Calculations on Fm-3m Ir(110) on Cmce BaSiN2(010) with r²SCAN+rVV10 yield a shortest distance across of 2.29 Å and an interface dipole of 4.47 eV.
With r²SCAN+rVV10, we obtain for I4/mmm In(101) on R-3m B6P(0001) a shortest distance across of 2.33 Å and an interface dipole of -0.820 eV.
Calculations on Co2FeSi (110) (Fm-3m)/CdF2 (110) (Fm-3m), lattice match 2 with r²SCAN+rVV10 yield a shortest distance across of 1.98 Å and an interface dipole of 0.367 eV.
Calculations on IrO2 (100) (P42/mnm)/CaTiO3 (001) (Pnma) with r²SCAN+rVV10 yield a shortest distance across of 1.83 Å and an interface dipole of 1.60 eV.
Calculations on Au (100) (Fm-3m)/TlBr (110) (Pm-3m), lattice match 3 with r²SCAN+rVV10 yield a shortest distance across of 2.77 Å and an interface dipole of 0.647 eV.
With r²SCAN+rVV10, we obtain for P-6m2 LiPd(10-11) on F-43m ZnS(110) a shortest distance across of 2.28 Å and an interface dipole of -1.21 eV.
With r²SCAN+rVV10, we obtain for P6/mmm ThNi2(10-11) on Pm-3m Sr3BiN(100) a shortest distance across of 1.98 Å and an interface dipole of 1.74 eV.
With r²SCAN+rVV10, we obtain for Fe (110) (Im-3m)/Zr3GeO8 (103) (I-42m) a shortest distance across of 1.94 Å and an interface dipole of 0.476 eV.